First-principles data

HSE run on Cs5Nb2S4Br9 in #71 finished: high-frequency dielectric constant = 3.38, n = 1.84, Δn = 0.092, sub-bandgap reflectance = 0.087, electronic polarizability = 71.1 Å³ per formula unit
PBEsol + spin-orbit coupling run on ZrTa3C4 in #221 finished: median phonon energy weighted by contribution to the resistivity at 77 K = 14 meV
HSE06 + spin-orbit coupling run on BaSi7P10 in #1, holes finished: 300 K Seebeck coefficient when doped to 1e+18 carriers per cubic centimeter = 588 μV K⁻¹, 300 K Seebeck coefficient when doped to 1e+19 carriers per cubic centimeter = 391 μV K⁻¹, 300 K Seebeck coefficient when doped to 1e+20 carriers per cubic centimeter = 202 μV K⁻¹, 300 K Seebeck coefficient when doped to 1e+21 carriers per cubic centimeter = 47 μV K⁻¹
r2SCAN+rVV10 run on ZnIn2Se4 in P-42m finished: average phonon frequency of the Zn atoms = 142 cm⁻¹, average phonon frequency of the In atoms = 126 cm⁻¹, average phonon frequency of the Se atoms = 148 cm⁻¹
r2SCAN and r2SCAN+rVV10 run on In3AsTeSe2 in #8 (remark: signs depend on the cell's orientation) finished: ionic contribution to the electro-optic coefficient r42 = 2.75 pm/V, ionic contribution to the electro-optic coefficient r23 = 1.03 pm/V, ionic contribution to the electro-optic coefficient r53 = 0.70 pm/V, ionic contribution to the electro-optic coefficient r31 = 0.23 pm/V, ionic contribution to the electro-optic coefficient r11 = 0.89 pm/V, ionic contribution to the electro-optic coefficient r62 = 1.38 pm/V
r²SCAN run on LaNi2Si2 in I4/mmm finished: ω_max = 337 cm⁻¹, centroid of the phonon DOS = 199 cm⁻¹, Debye temperature θ_D from the average phonon frequency = 381 K, widest phononic band gap = 73 cm⁻¹, vibrational zero-point energy = 37.0 meV per atom, c_V(298 K) = 0.365 J/g·K
r2SCAN+U run on FeOF (iron oxyfluoride) in #62, at T = 600 K finished: κ_lat = 3.8 W/m-K, isotopically pure κ_ph = 3.8 W/m-K, lattice contribution to the thermal conductivity with 100 nm grains = 3.2 W/m-K, lattice thermal diffusivity (D_lat) = 1.2 mm²/s, C_V per unit volume = 3.23 MJ/(m³ K), mode-heat-capacity-weighted average anharmonic linewidth as a percentage of frequency = 6.5
r²SCAN run on Ba4IrO6 in #167 finished: NN Ir–O separation = 2.08 angstrom, NN Ba–O separation = 2.61 angstrom
r2SCAN+rVV10 run on BiSbTe3 in #160 finished: average phonon frequency of the Bi atoms = 68 cm⁻¹, average phonon frequency of the Sb atoms = 87 cm⁻¹, average phonon frequency of the Te atoms = 89 cm⁻¹
r²SCAN run on Hf4C3 in #166 finished: rms vibrational amplitude of hafnium along a single axis at T = 298 K = 0.052 angstrom, rms vibrational amplitude of carbon along a single axis at T = 298 K = 0.062 angstrom
r²SCAN run on Mg2AlTaN4 in #31 finished: high-frequency dielectric constant = 4.75, ionic contribution to the dielectric constant = 4.38, n = 2.18, Δn = 0.135, sub-bandgap reflectance = 0.138, electronic polarizability = 13.1 Å³ per formula unit
r2SCAN + spin-orbit coupling run on KY2CuS4 in #63, holes (remark: The undoped crystal's own electrons and holes change the coefficient by 10 μV/K or more up to 10¹⁸ per cm³ at 900 K, and the second set's often at heavier doping and lower temperature too. Those values hang on the gap, and on giving electrons and holes the same relaxation time. r2SCAN usually makes a gap too narrow. HSE06 gives these bands a gap of 1.94 eV) finished: 600 K Seebeck coefficient when doped to 1e+18 carriers per cubic centimeter = 654 μV K⁻¹, 600 K Seebeck coefficient when doped to 1e+19 carriers per cubic centimeter = 456 μV K⁻¹, 600 K Seebeck coefficient when doped to 1e+20 carriers per cubic centimeter = 266 μV K⁻¹, 600 K Seebeck coefficient when doped to 1e+21 carriers per cubic centimeter = 122 μV K⁻¹
r²SCAN run on ZrTi2Ga4 in I4/mmm finished: dω_max/dP = 4.8 cm-1/GPa, γ_i of the highest-frequency mode = 1.77, minimum phonon Gruneisen parameter with a low-frequency cutoff of 50 cm-1 = 1.3, B_0 = 122 GPa
r²SCAN run on Zn2Sn2AsP3 in #5 finished: RMS atomic displacement (As, a axis, 298 K) = 0.090 angstrom, rms displacement of As along the b axis at 298 K = 0.089 angstrom, r.m.s. amplitude of thermal vibration of As along the c-axis at T = 298 K = 0.091 angstrom, RMS atomic displacement (P, a axis, 298 K) = 0.089 angstrom, rms displacement of P along the b axis at 298 K = 0.090 angstrom, r.m.s. amplitude of thermal vibration of P along the c-axis at T = 298 K = 0.089 angstrom
r2SCAN + spin-orbit coupling run on Sn6SiO8 in P63mc, holes finished: 600 K Seebeck coefficient when doped to 1e+18 carriers per cubic centimeter = 769 μV K⁻¹, 600 K Seebeck coefficient when doped to 1e+19 carriers per cubic centimeter = 570 μV K⁻¹, 600 K Seebeck coefficient when doped to 1e+20 carriers per cubic centimeter = 371 μV K⁻¹, 600 K Seebeck coefficient when doped to 1e+21 carriers per cubic centimeter = 168 μV K⁻¹
HSE06 + spin-orbit coupling run on SrZnAsF in #129, mobile electrons finished: (PF/τ)_max (900 K, abs(S) ≥ 100 μV/K) = 18 ×10¹⁰ W/(m K² s)
HSE06 + spin-orbit coupling run on SrYCuTe2Se in #63, holes finished: (PF/τ)_max (300 K, abs(S) ≥ 100 μV/K) = 4.8 ×10¹⁰ W/(m K² s)
r2SCAN+rVV10 run on GeSb2Te4 (GST124) in #160 finished: r.m.s. amplitude of thermal vibration of Ge along the c-axis at T = 298 K = 0.129 angstrom, rms vibrational amplitude of germanium in a direction perpendicular to c at 298 K = 0.123 angstrom, r.m.s. amplitude of thermal vibration of Sb along the c-axis at T = 298 K = 0.148 angstrom, rms vibrational amplitude of antimony in a direction perpendicular to c at 298 K = 0.117 angstrom, r.m.s. amplitude of thermal vibration of Te along the c-axis at T = 298 K = 0.116 angstrom, rms vibrational amplitude of tellurium in a direction perpendicular to c at 298 K = 0.110 angstrom
r²SCAN run on Be2Ge2AsP3 in #5, at T = 600 K finished: lattice thermal conductivity κ_L of an individual 100 nm crystallite along the a axis = 9.3 W/m-K, b-axis κ_ph within one 100 nm crystallite = 9.0 W/m-K, lattice thermal conductivity κ_L of an individual 100 nm crystallite along the c axis = 9.2 W/m-K
r²SCAN run on SrZn2As2 in P-3m1 finished: one-dimensional √⟨u²⟩ for Zn at 0 K = 4.9 pm, one-dimensional √⟨u²⟩ for Zn at 300 K = 10.7 pm, one-dimensional √⟨u²⟩ for As at 0 K = 4.1 pm, one-dimensional √⟨u²⟩ for As at 300 K = 8.9 pm, one-dimensional √⟨u²⟩ for Sr at 0 K = 4.3 pm, one-dimensional √⟨u²⟩ for Sr at 300 K = 9.6 pm
r2SCAN + spin-orbit coupling run on ScCoC2 in P4/nmm (remark: The undoped crystal's own electrons and holes change the coefficient by 10 μV/K or more up to 10²⁰ per cm³ at 300 K, up to 10²¹ at 600 K and up to 10²¹ at 900 K, and the second set's often at heavier doping and lower temperature too. Those values, of which some even have their sign reversed, hang on the overlap, and on giving electrons and holes the same relaxation time. r2SCAN can close a real gap) finished: Seebeck coefficient S (undoped, DOS scattering, 300 K) = -7 μV K⁻¹, Seebeck coefficient S (undoped, DOS scattering, 600 K) = -16 μV K⁻¹, Seebeck coefficient S (undoped, DOS scattering, 900 K) = -21 μV K⁻¹
HSE06 + spin-orbit coupling run on hexagonal Rb3Bi, mobile electrons finished: 900 K Seebeck coefficient when doped to 1e+18 carriers per cubic centimeter = -76 μV K⁻¹, 900 K Seebeck coefficient when doped to 1e+19 carriers per cubic centimeter = -77 μV K⁻¹, 900 K Seebeck coefficient when doped to 1e+20 carriers per cubic centimeter = -68 μV K⁻¹
r2SCAN+rVV10 run on Sn2SiS4 in P21/c finished: mean on-site force constant Φ_ii of Sn = 69 N/m, mean on-site force constant Φ_ii of Si = 300 N/m, mean on-site force constant Φ_ii of S = 133 N/m
r²SCAN run on Ca2SiF8 in #12 finished: formation energy per atom = -3.9 eV atom⁻¹
r²SCAN run on Ca3Al2Ge2 in #71 finished: EPC constant λ = 0.28, proportion of the total e-ph coupling strength λ carried by the three lowest-lying branches = 16 %, superconducting critical temperature T_c = 0.00 K, anisotropic superconducting transition temperature = 0.00 K, electronic specific heat coefficient γ including electron-phonon enhancement = 5.1 mJ/(K² mol of formula units), D(E_F) including both spins = 0.24 per eV per atom
GGA-PBEsol run on MnRh3Ga2 in #164 finished: ω_p for majority-spin electrons = 3.0 eV, Fermi-level DOS of majority-spin electrons = 0.20 per eV per atom, λ_ep for majority-spin carriers = 0.15, λ_tr (majority spin) = 0.15, ħω_p (minority spin) = 2.2 eV, N(E_F) for minority spin = 0.09 per eV per atom
r2SCAN + spin-orbit coupling run on chalcopyrite silver aluminium sulfide, holes finished: 300 K Seebeck coefficient when doped to 1e+18 carriers per cubic centimeter = 748 μV K⁻¹, 300 K Seebeck coefficient when doped to 1e+19 carriers per cubic centimeter = 550 μV K⁻¹, 300 K Seebeck coefficient when doped to 1e+20 carriers per cubic centimeter = 354 μV K⁻¹, 300 K Seebeck coefficient when doped to 1e+21 carriers per cubic centimeter = 166 μV K⁻¹
r2SCAN + spin-orbit coupling run on WZ indium(III) arsenide (remark: The undoped crystal's own electrons and holes change the coefficient by 10 μV/K or more up to 10¹⁸ per cm³ at 300 K, up to 10¹⁹ at 600 K and up to 10¹⁹ at 900 K, and the second set's often at heavier doping and lower temperature too. Those values, of which some even have their sign reversed, hang on the gap, and on giving electrons and holes the same relaxation time. r2SCAN usually makes a gap too narrow. HSE06 gives these bands a gap of 0.36 eV) finished: Seebeck coefficient S_a of the undoped material at 300 K = -167 μV K⁻¹, Seebeck coefficient S_a of the undoped material at 600 K = -114 μV K⁻¹, Seebeck coefficient S_a of the undoped material at 900 K = -98 μV K⁻¹, undoped thermopower at 300 K with ∇T along c = -187 μV K⁻¹, undoped thermopower at 600 K with ∇T along c = -131 μV K⁻¹, undoped thermopower at 900 K with ∇T along c = -116 μV K⁻¹
r2SCAN + spin-orbit coupling run on Ca4MgAl2Si3O14 in P1, electrons finished: 300 K Seebeck coefficient when doped to 1e+18 carriers per cubic centimeter = -400 μV K⁻¹, 300 K Seebeck coefficient when doped to 1e+19 carriers per cubic centimeter = -209 μV K⁻¹, 300 K Seebeck coefficient when doped to 1e+20 carriers per cubic centimeter = -67 μV K⁻¹
r2SCAN+rVV10 run on InSiSe3 in #162 finished: average phonon frequency of the In atoms = 106 cm⁻¹, average phonon frequency of the Si atoms = 372 cm⁻¹, average phonon frequency of the Se atoms = 144 cm⁻¹
r²SCAN run on SrLu2O4 (strontium lutetium oxide) in #63 finished: c_V(298 K) = 0.291 J/g·K
r²SCAN run on PdBi in P63/mmc finished: critical temperature for superconductivity with Coulomb parameter μ* = 0.10 = 0.68 K, critical temperature for superconductivity with Coulomb parameter μ* = 0.16 = 0.16 K